Calculated properties

Compound & Symmetry & System & Method & Remark & Energy of formation [eV] \\
\hline
MgPb$_3$S$_2$Se$_2$ & #25 & neutral missing selenium atom (site 1 of 2), supercell size: 32 atoms, reference: pure elements & DFT-LDA & doubtful: it includes the strain energy of another functional's geometry & 2.58 \\
In5Al3As8 & Cm & neutral In vacancy (site 4 of 5), 32-atom cell, from the pure elements & DFT (PBEsol) & doubtful & 3.32 \\
Ti$_3$Nb$_3$Ge$_2$Si & #157 & neutral niobium on the titanium site, supercell size: 27 atoms, reference: pure elements & optB88-vdW & doubtful: it includes the strain energy of another functional's geometry & 0.88 \\
SrLaTi2O6 & I-42m & neutral La-on-Ti antisite, 40-atom cell, from the pure elements & DFT (PBEsol) & doubtful: the cell, or its vacuum, may be too small for this result & 2.93 \\
SrGe$_2$ & #166 & neutral missing germanium atom (site 2 of 2), germanium-rich, 24 atoms/cell & HSE06 hybrid DFT & doubtful: it includes the strain energy of another functional's geometry & 1.06 \\
Y$_2$IrNiB$_2$N$_2$ & #115 & neutral native yttrium interstitial, supercell size: 32 atoms, reference: pure elements & r2SCAN meta-GGA & - & 8.53 \\
Y$_2$Tl$_2$SSe$_3$ & #156 & neutral missing yttrium atom (next to 6 Se), supercell size: 32 atoms, reference: pure elements & r2SCAN meta-GGA & - & 8.01 \\
La$_5$Pb$_3$Se & #193 & neutral missing lead atom, supercell size: 36 atoms, reference: pure elements & r2SCAN meta-GGA & - & 3.30 \\
GaP & #166 & neutral interstitial hydrogen atom, phosphorus-rich, 28 atoms/cell & r2SCAN meta-GGA & - & 1.86 \\
CdAl$_2$SnO$_6$ & #146 & neutral aluminum on the tin site, supercell size: 40 atoms, reference: pure elements & PET-OMat-S (machine-learned potential) & - & -2.24 \\
SrAuAl$_4$Ge$_2$ & #166 & neutral gold on the germanium site, supercell size: 32 atoms, reference: pure elements & DFT (PBEsol) & - & 0.04 \\
BaSrPdAg & #216 & neutral missing silver atom, supercell size: 32 atoms, reference: pure elements & PET-OMAD-S (machine-learned potential) & - & 0.23 \\
hexagonal GdH$_3$ & #165 & neutral missing hydrogen atom (9-fold site), gadolinium-rich, 24 atoms/cell & HSE06 hybrid DFT & doubtful: it includes the strain energy of another functional's geometry & 0.03 \\
Yb$_2$RuH$_6$ & #225 & neutral missing ytterbium atom, supercell size: 36 atoms, reference: pure elements & DFT (PBEsol) & - & 7.35 \\
CrFeNi$_6$ & #123 & neutral chromium on the nickel site (next to 4 Cr and 8 Ni), supercell size: 32 atoms, reference: pure elements & DFT (PBEsol) & doubtful & 0.23 \\
Mg2Zn2Se3Te & Cm & neutral Zn vacancy (next to 4 Se), 32-atom cell, from the pure elements & r2SCAN meta-GGA & - & 3.83 \\
HfZrSe$_3$Te & #6 & neutral native hafnium interstitial, supercell size: 24 atoms, reference: pure elements & r2SCAN+rVV10 & doubtful: it includes the strain energy of another functional's geometry & -0.93 \\
SrZn$_4$Ge$_3$ & #123 & neutral native zinc interstitial, supercell size: 32 atoms, reference: pure elements & r2SCAN+SOC & doubtful: it includes the strain energy of another functional's geometry & 1.51 \\
Zr2TiS2Se4 & P3m1 & neutral Se vacancy (site 2 of 4), 36-atom cell, from the pure elements & HSE06+D3(BJ) & doubtful: it includes the strain energy of another functional's geometry & 4.24 \\
CdGa4Bi4S & Cm & neutral Li interstitial, 30-atom cell, from the pure elements & DFT (PBEsol) & - & -0.63 \\
LaRuNAs & P4/nmm & neutral La interstitial, 32-atom cell, from the pure elements & HSE06 hybrid DFT & doubtful: it includes the strain energy of another functional's geometry & 2.86 \\
RbCuCl$_3$ & #15 & neutral native chlorine interstitial, supercell size: 40 atoms, reference: pure elements & MACE-MPA-0 (machine-learned potential) & doubtful & 0.51 \\
Hf$_2$ZrRhAu$_2$Al$_3$ & #38 & neutral interstitial hydrogen atom, supercell size: 36 atoms, reference: pure elements & DFT (PBEsol) & - & -0.08 \\
CsIn$_5$S$_8$ & #12 & neutral missing sulfur atom (site 2 of 4), supercell size: 28 atoms, reference: pure elements & r2SCAN meta-GGA & - & 2.33 \\
Pt$_2$AgSe$_3$ & #164 & neutral silver on the platinum site (6-fold site), supercell size: 36 atoms, reference: pure elements & r2SCAN+rVV10 & doubtful: it includes the strain energy of another functional's geometry & 1.03 \\
AuZn & #198 & neutral interstitial hydrogen atom, zinc-rich, 32 atoms/cell & vdW-DF3-opt1 & doubtful: it includes the strain energy of another functional's geometry & 0.82 \\
Zn$_6$S$_5$Se & #6 & neutral missing zinc atom (site 2 of 6), supercell size: 24 atoms, reference: pure elements & r2SCAN+SOC & doubtful: it includes the strain energy of another functional's geometry & 4.21 \\
Li$_2$MgSi & #216 & neutral missing magnesium atom, supercell size: 64 atoms, reference: pure elements & r2SCAN meta-GGA & doubtful & -0.70 \\
LuFe$_4$B & #191 & neutral lutetium on the iron site (12-fold site), supercell size: 36 atoms, reference: pure elements & MACE-MPA-0 (machine-learned potential) & - & 2.33 \\
Cs$_2$MgI$_4$ & #139 & neutral missing magnesium atom, supercell size: 35 atoms, reference: pure elements & r2SCAN+rVV10 & doubtful: it includes the strain energy of another functional's geometry & 5.11 \\
MgHfNi$_4$ & #216 & neutral nickel on the magnesium site, supercell size: 24 atoms, reference: pure elements & TPSS & doubtful: it includes the strain energy of another functional's geometry & -0.12 \\
MgPd2Zn & I4/mmm & neutral N interstitial, 32-atom cell, from the pure elements & DFT (PBEsol) & - & 1.86 \\